Simulation summary

Within hybrid DFT (HSE06), Cl substituting for Se in LiH2SeI in Pmma (1 in 8) (remark: doubtful: a missing or small moment may come from starting with too little spin, or none) is found to have a theoretical largest energy gap near the Fermi level of 1.330 eV and a theoretical highest occupied to lowest unoccupied eigenvalue gap of 0.000 eV. CsHgBiF6 in P312, no. 149 was studied in PET-MAD-S 1.6 (machine-learned potential), where its heat of formation equals -2.33 eV atom⁻¹.